Computed values

HgAsP (C2) (-2.4% strain applied along the [010] axis) was studied in GGA-PBEsol, where its unit-cell parameter a equals 6.952 angstrom, its cell parameter along the b axis equals 5.402 angstrom, its cell length c equals 6.955 angstrom, its ρ equals 8.044 g/cc, its average nearest-neighbor distance equals 2.455 angstrom and its shortest Hg–neighbor distance in the first coordination shell equals 2.720 angstrom.
Within r²SCAN, AlB₄N₅ (I4̄m2) (-1.5% (100) biaxial strain) is found to have a cell volume per atom of 6.5 Å³ per atom.